DFT results

When the 18 Ga atoms in amorphous In-Ga-Zn oxide (In:Ga:Zn = 1:1:2) (defect-free, quenched sample 7) is calculated with r2SCAN meta-GGA (remark: not checked against measurements; a learned potential made the glass), the site-averaged Ga 1s binding energy shift ΔE_B neglecting final-state effects for the 17 atoms with a first coordination shell of 4 O, relative to the overall Ga average is -0.01 eV.